DFT results

| crystal | method | minimum adsorbate–surface I–Ni distance [Å] | minimum adsorbate–surface I–Si distance [Å] | adsorbate Cl–Si bond length [Å] | longest Si-I bond length in the adsorbate [Å] |
|---|---|---|---|---|---|
| SiCl2I2 on the Ni/Si-terminated NiSi(010) surface (b < a < c setting) | rev-vdW-DF2 | 2.64 | 2.88 | 2.06 | 2.60 |